1. Si-site C near the boundary between SiO₂ and polar-face 4H-SiC, 2.3 Å deep in a-SiO₂ on C-face 4H-SiC (0001̄), interface 2, 4 O neighbours: r²SCAN (remark: one site in one model; includes a wider rearrangement of the stack; involves a charge that breaks a bond of the interface's own; not converged with the cell's size; the same calculation in HSE06 missed its lab check) E(0/-2) − EV in terms of the 4H-SiC valence band edge 2.19 eV